First-principles data

r²SCAN gives Ni12AlP3 [P4/mmm] (at 6 GPa) a dilatation ΔV/V of -2.526 %.
r²SCAN gives C1 Mo1 Si1 Ti1 [R3m, rhombohedral] (external pressure of 1.5 GPa) a dilatation ΔV/V of -0.816 %.